Computed values

compound	space group	functional	result	measured
LiH2PO4	Fdd2	PBEsol	ΔH$_{f}$ -1.9 eV atom⁻¹	LiH2PO4 (Pna21): formation enthalpy = -1586.6 kJ/mol (298 K)
LiNbSi$_{2}$O$_{7}$·3H$_{2}$O	P1	r2SCAN	ρ$_{calc}$ 2.80 g/cm^3; formation energy ΔE$_{cp}$ relative to the most competing phases 31 meV atom⁻¹; cohesive energy E$_{c}$ 5.03 eV atom⁻¹	-
LaPd$_{2}$Pt	P4/mmm	r2SCAN	volume per atom 19 Å^3/atom	-
YB3O6	Pca21	r2SCAN	electronic part of the relative permittivity (ε$_{el}$) 3.39	-